DFT results

## silicon (space group #227), relaxed shear on the (111) plane in the [11-2] direction at a fixed hydrostatic pressure of −2 GPa, stress and strain measured from equilibrium at that pressure
r2SCAN results
Cauchy shear stress at 21% shear strain: 8.35 GPa
Cauchy shear stress at 24.5% shear strain: 8.83 GPa
Cauchy shear stress at 28% shear strain: 9.23 GPa
Cauchy shear stress at 31.5% shear strain: 9.52 GPa
Cauchy shear stress at 35% shear strain: 9.58 GPa
Cauchy shear stress at 38.5% shear strain: 9.60 GPa